r²SCAN gives the magnesium mercury zinc telluride MgHg2Zn3Te6 (space group P3m1, No. 156) (biaxially strained by -1.2% in the (10-10) plane) a volume of 31.3 Å³ per atom.
r²SCAN predicts that the yttrium indium oxide Y6In2O (space group Fm-3m, No. 225) has a volume of 25.3 Å³ per atom.
HSEsol gives BaMg4GeSi2 (space group P4/mmm) a density of states within about 0.2 eV of the Fermi level of 0.091 states/eV per atom.
HSE06 predicts that intermetallic U2NiZnSn2 (space group P-6m2, No. 187) (remark: doubtful: it includes the strain energy of another functional's geometry) has a formation energy of -0.32 eV per atom.
MACE-MPA-0 (machine-learned potential) gives intermetallic NiSn2 (space group I4/mcm, No. 140) a volume of 19.4 Å³ per atom.
rVV10 gives C7H6FN3O4S2 (space group P1, No. 1) a calculated smallest direct gap of 3.430 eV.
HSE06 gives Ba6SiGeO2 (space group P4/mmm, No. 123) a volume of 30.9 Å³ per atom.
HSE06 gives the lead titanium oxide Pb2TiO4 (space group I4/mmm, No. 139) (pressurized to 3 GPa) a change in volume of -2.051 %.
HSE12 predicts that intermetallic Rh5Al3 (space group Cmmm, No. 65) has a density of states within about 0.2 eV of the Fermi level of 0.284 states/eV per atom.
r²SCAN predicts that the rubidium potassium hafnium chloride RbKHfCl6 (space group I-4, No. 82) (remark: doubtful) has a hole mass (harmonic mean over directions) of 2.174 m_e, a transverse speed of sound in a polycrystal of 1.258 km/s and an elastic Debye temperature of 136.6 K.
r²SCAN+D3(BJ) predicts that AuC6F5 (space group Cmcm, No. 63) has a volume of 12.8 Å³ per atom.
r²SCAN gives C4H8N3O4P (space group P1) (remark: doubtful: it includes the strain energy of another functional's geometry) a formation energy of -0.69 eV per atom.